DFT results

Mn3Fe3Si2 in R3m, (01-15) surface / r²SCAN / surface energy: 2.00 J m-2
Zr3O in P6_322, hexagonal, (0001) face / r²SCAN / surface energy: 1.86 J m-2
Y2NiIr3 in R-3m, (21-31) surface, no spin / r²SCAN / surface energy: 2.01 J m-2
HfSn15H64 in P1, triclinic, (011) face / r2SCAN+rVV10 / surface energy: 0.08 J m-2
VSCl in Pmmn, orthorhombic, (001) face / r2SCAN+rVV10 / surface energy: 0.14 J m-2
Zr4CN in I4_1md, tetragonal, (310) face / r²SCAN / surface energy: 1.99 J m-2
LiAg7Mg16Ga8Te32 in I-42m, tetragonal, (110) face / r²SCAN / surface energy: 0.34 J m-2
Li2SnSe3 in Cc, monoclinic, (100) face / r2SCAN+rVV10 / surface energy: 0.39 J m-2
Cr3GaN in P-4m2, tetragonal, (001) face / r²SCAN / surface energy: 1.56 J m-2
CaPtSi3 in I4mm, tetragonal, (110) face / r²SCAN / surface energy: 1.09 J m-2
Mg2AgIn in P4/mmm, tetragonal, (102) face / r²SCAN / surface energy: 0.64 J m-2
Zn2Ni3SbO8 in C2/m, monoclinic, (10-11) face / r²SCAN / surface energy: 1.40 J m-2
Ga2ZrI6 in R-3, rhombohedral, (01-12) face / r2SCAN+D4 / surface energy: 0.15 J m-2
EuYIn in P6_3/mmc, hexagonal, (10-13) face / r²SCAN / surface energy: 0.88 J m-2
Cu2ZnGeTeS3 in Cm, monoclinic, (021) face / r²SCAN (remark: may be polar) / surface energy: 0.45 J m-2
Mn5Ir in Cmmm, orthorhombic, (021) face / r²SCAN / surface energy: 1.97 J m-2